## tetragonal GeSb$_{2}$Se$_{2}$Te$_{2}$ in I$\bar{4}$m2, tetragonal
DFT (r2SCAN) results
formation energy per atom: 0.0 eV per atom

## La2ScTi in Pmm2
PBE+rVV10L results
remark: doubtful: it includes the strain energy of another functional's geometry
formation energy per atom: 0.3 eV per atom

## rhombohedral InSbTe$_{3}$ in R3m, rhombohedral
rVV10 results
remark: doubtful: it includes the strain energy of another functional's geometry
formation energy per atom: -0.1 eV per atom

## Rb2CdSe2O6 in R-3m
PW91 results
remark: doubtful: it includes the strain energy of another functional's geometry
formation energy per atom: -1.3 eV per atom

## orthorhombic ZrTiSi$_{2}$ in Pmmm, orthorhombic
DFT (PBE) results
remark: doubtful: it includes the strain energy of another functional's geometry
formation energy per atom: -0.5 eV per atom

## PtPdS4 in P21/c
PET-MAD-S 1.6 (machine-learned potential) results
remark: doubtful: it includes the strain energy of another functional's geometry
formation energy per atom: -0.4 eV per atom

## tetragonal SrMnSO$_{2}$ in P4/mmm, tetragonal
DFT (PBE) results
remark: doubtful: it includes the strain energy of another functional's geometry
formation energy per atom: -1.6 eV per atom

## rhombohedral Na$_{2}$PdO$_{6}$ in R$\bar{3}$, rhombohedral
DFT (PBE) results
formation energy per atom: -0.5 eV per atom

## hexagonal WGa$_{2}$ in P6$_{3}$/mmc, hexagonal
MACE-MPA-0 (machine-learned potential) results
formation energy per atom: 0.5 eV per atom

## trigonal GaAlP$_{2}$ in P3m1, trigonal
DFT (PBEsol) results
formation energy per atom: -0.5 eV per atom

## rhombohedral Li$_{2}$GeWS$_{6}$ in R3, rhombohedral
PET-OMat-S (machine-learned potential) results
formation energy per atom: -0.6 eV per atom

## orthorhombic ZrSi$_{2}$CGe$_{2}$ in Imm2, orthorhombic
SevenNet-l3i5 (machine-learned potential) results
formation energy per atom: 0.0 eV per atom